[r²SCAN-D4//PBE0-D3(BJ)] gaseous MnBr: energy of the broken-symmetry quintet relative to the septet = 77.7 kJ/mol